Simulation summary

crystal & system & method & remark & result \\
\hline
interstitial H in amorphous InGaZnO4 of low density (5.24 g/cm³) & charge -1, as a hydroxyl whose O is bonded to Zn at 1.99 Å, In at 2.19 Å, with the next O 2.37 Å from H & r2SCAN & a learned potential made the glass; this method's wavenumbers just missed their lab check & harmonic wavenumber of the O–H stretching mode 3708 cm-1; interatomic distance of the O–H bond 0.968 Å; Bader atomic charge of H 0.58 e \\
α-cristobalite SiO2(101) with 4.9 single silanols per nm² & Br atom (bonded to Al; accepting an H bond from O; one of 2 alike) of intact adsorbed AlBr3, coverage 0.61 per nm² & PBEsol ΔSCF on r²SCAN+rVV10 geometries & its lab check passed, but had no case like this & Br 3d5/2 XPS binding energy referred to the vacuum level of the surface before adsorption and calibrated to a single measured peak 75.19 eV \\